With ωB97M-V/SMD//B3LYP-D4, we obtain for the fourth transition state in the aqueous cleavage of the Ge-N bond of Ge(OH)3-NHGeH3 (a cluster model of germanium oxynitride) by H2O2 (keeping its O-O bond) (3 further explicit waters, etchant at 1 mol/L, associative path; at this point: Ge-N breaks) a bond order (Wiberg) of the Ge–N linkage to the departing fragment of 0.10, a partial charge on the central Ge from IAO population analysis of 1.75 e and an intrinsic atomic orbital (IAO) charge of the departing nitrogen of -0.94 e.
With ωB97M-V/SMD//B3LYP-D4, we obtain for the third transition state in the aqueous cleavage of the Ge-N bond of GeF3-NHGe(OH)3 (a cluster model of the oxidised surface of a nitride of Ge) by HF2⁻ (3 further explicit waters, etchant at 1 mol/L, associative path; at this point: 2 H transfers) a bond order (Wiberg) of the Ge–N linkage to the departing fragment of 0.66, a partial charge on the central Ge from IAO population analysis of 1.82 e and an intrinsic atomic orbital (IAO) charge of the departing nitrogen of -1.00 e.